Simulation summary

K2NiF4-type Ca₂SiO₄ (100), 7.1 Å film
functional: r2SCAN meta-GGA
electron affinity (EA): 1.09 eV

NbW₂Mo₅ (No. 139)
functional: HSE06 hybrid DFT
D(E) averaged from about 0.4 eV below to about 0.4 eV above E_F: 0.387 states/eV per atom

Pt6Cu5Sb (Immm)
functional: r2SCAN meta-GGA
average volume per atom: 14.2 Å³/atom

chalcopyrite CuGaTe₂, Te-site Sn (SnTe), 1 in 16
functional: BEEF-vdW
remark: doubtful: it includes the strain energy of another functional's geometry
substitution energy E_sub: 1.28 eV

Co4Zn (I4/m), (100) surface, 8.3 Å film
functional: HSE06 hybrid DFT
calculated band-gap energy: 0.00 eV

TaW₂Mo (110) (No. 225), 6.7 Å film
functional: r2SCAN meta-GGA
calculated band-gap energy: 0.00 eV

MgLi₂SiSeS₃ (No. 8)
functional: HSE06 hybrid DFT
formation enthalpy: -1.22 eV per atom

SnSiO₄ (No. 65)
functional: r2SCAN meta-GGA
a-axis lattice constant: 6.250 Å
unit-cell parameter b: 6.422 Å
lattice parameter c: 2.945 Å